Calculations on rhombohedral lanthanum cobalt aluminum oxide La2CoAlO6 [R-3] with MACE-MPA-0 (machine-learned potential) yield a lowest optical phonon at the zone centre (negative if imaginary) of 38.08 cm⁻¹.

Calculations on In substituting for Sn in Mg7Sn [I4/mmm] (1 in 9) with HSE yield a density of states within about 0.4 eV of the Fermi level of 0.345 states/eV per atom.

Calculations on the (10-11) surface of Ta6Zn7 [R-3m] (8.5 Å film) with HSE yield a computed band gap of 0.0 eV.

With GGA-PBEsol, we obtain for monoclinic rubidium calcium zinc sulfide Rb2CaZn2S4 [C2/m] an elastic Debye temperature of 269.0 K.

With GGA-PBEsol, we obtain for a neutral Zr vacancy in ZrNbRu2 [Fm-3m] (32-atom cell) a density of states within about 0.4 eV of the Fermi level of 0.712 states/eV per atom.

With evGW0@r2SCAN, we obtain for monoclinic strontium gallium arsenide Sr3Ga2As4 [C2/c] a computed widest gap near the Fermi level of 1.230 eV and a computed gap between filled and empty levels of 1.230 eV.

With LDA, we obtain for the point defect Va_Zr^{0} (4-fold site) in monoclinic C2 Si1 Zr4 [P2_1/m] (supercell of 28 atoms) a density of states within about 0.4 eV of the Fermi level of 0.537 states/eV per atom.

Calculations on the (101) surface of YHf4Co5 [P4/mmm] (9.2 Å film) with HSE12s yield a computed band gap of 0.0 eV.

With GGA-PBEsol, we obtain for MnRuCoGa [F-43m] a volume of 12 Å³/atom.

Calculations on the (100) surface of Mg2Pd5Al [Pbam] (13.5 Å film) with HSE yield a density of states within about 0.2 eV of the Fermi level of 0.249 states/eV per atom.

Calculations on the point defect Ca_Y in β-Y2Si2O7 (1 of 6 replaced) with GGA-PBEsol yield a substitution energy of 4.0 eV.

With HSE, we obtain for the (11-20) surface of rhombohedral HgSnBi2 intermetallic [R-3m] (8.8 Å thick) (remark: doubtful: it includes the strain energy of another functional's geometry) a surface energy of 0.3 J/m2.

Calculations on TaW4Ir5 [P4/mmm] with GGA-PBEsol yield a volume of 15 Å³/atom.

Calculations on the point defect Va_N^{0} (site 3 of 8) in trigonal indium gallium aluminum nitride InGa5Al2N8 [P3m1] (48-atom supercell, referenced to the pure elements) with MACE-MPA-0 (machine-learned potential) yield a formation energy of 3.4 eV.

With r²SCAN, we obtain for cubic zinc lead sulfide ZnPb3S4 [Pm-3m] (remark: doubtful: the cell and its end members may not have kept one structure) an energy of mixing from PbS and ZnS in the Fm-3m structure of 155.2 meV/atom.

Calculations on the (010) surface of orthorhombic WMoIrAg intermetallic [Pmm2] (15.7 Å thick) with GGA-PBEsol yield a density of states within about 0.2 eV of the Fermi level of 0.799 states/eV per atom.

Calculations on the (110) surface of Co2NiGa3 [P4/mmm] (3.9 Å film) with HSE yield a computed band gap of 0.0 eV.

Calculations on the point defect B_C in hexagonal lanthanum cobalt copper carbide LaCo3CuC [P6/mmm] (1 of 6 replaced) with SCAN+rVV10 (remark: doubtful: it includes the strain energy of another functional's geometry) yield a substitution energy of -0.4 eV.

Calculations on a nanosheet of monoclinic Hf2 Pt2 S3 Se5 [Cm] (2L) with r2SCAN+D3(BJ) yield a computed smallest direct gap of 0.800 eV.

With MACE-MPA-0 (machine-learned potential), we obtain for hexagonal hafnium palladium phosphide Hf2PdP2 [P6_3/mmc] (remark: without LO-TO splitting) a highest zone-center phonon frequency of 388 cm-1.

Calculations on a nanosheet of monoclinic hafnium vanadium tin sulfide HfVSnS6 [Cm] (2L) with HSEsol (remark: doubtful) yield an electron affinity of 6.0 eV.

Calculations on a neutral C interstitial in Zr8NO3 [C2/m] (36-atom cell, from the pure elements) with SevenNet-l3i5 (machine-learned potential) yield a formation energy of -0.8 eV.

Calculations on the point defect Va_Ti^{0} in tetragonal calcium titanium iridium germanide CaTiIr2Ge [I-4m2] (supercell of 25 atoms) with LDA yield a density of states within about 0.4 eV of the Fermi level of 0.627 states/eV per atom.

With rev-vdW-DF2, we obtain for tetragonal hafnium titanium vanadium nitride HfTi2V2N5 [I4/mmm] a density of states within about 0.4 eV of the Fermi level of 0.584 states/eV per atom.